1. the gas-phase reaction Sn(OMe)4 → Sn(OMe)3 + OMe: a collision-limit estimate on CCSD(T)//PBE0-D3(BJ) (remark: not checked against measurements) log10 of the upper-bound first-order rate constant (s⁻¹) in the high-pressure limit at 200 °C -15.7, log10 of the upper-bound first-order rate constant (s⁻¹) in the high-pressure limit at 300 °C -9.6, log10 of the upper-bound first-order rate constant (s⁻¹) in the high-pressure limit at 400 °C -5.3
2. gas-phase reaction RhCl(PF3)2 → Rh(PF3)2 + Cl: a collision-limit estimate on r²SCAN-D4//PBE0-D3(BJ) (remark: not checked against measurements) log10 of the upper-bound first-order rate constant (s⁻¹) in the high-pressure limit at 200 °C -24.2, log10 of the upper-bound first-order rate constant (s⁻¹) in the high-pressure limit at 300 °C -17.0, log10 of the upper-bound first-order rate constant (s⁻¹) in the high-pressure limit at 400 °C -11.9